First-principles data

* low-density non-crystalline InGaZnO4 (mass density 5.24 g/cm³), Zn atom (bonded to 4 O; 3.28 Å from the defect) at interstitial H (charge -1; as a hydroxyl; nearest metals Zn at 2.7 Å, In at 2.7 Å, Ga at 3.0 Å, Ga at 3.1 Å and In at 3.2 Å): DFT-r2SCAN (remark: such values missed their lab check; a learned potential made the glass; metals trap two of the electrons, and in HSE06 such forms are almost never as stable as charge +1; includes a lasting rearrangement of the glass) ⁶⁷Zn quadrupole coupling constant (C_Q) 34.8 MHz, ηQ 0.32